{"formula": "Sr7SnP6", "sg": "Ibam", "xc": "r2SCAN with spin–orbit coupling", "Eg (r2SCAN+SOC) [eV]": 1.38}
{"formula": "Cs2KMnF6", "sg": "I4/mmm", "xc": "GW (G₀W₀@r2SCAN)", "computed energy band gap [eV]": 4.95}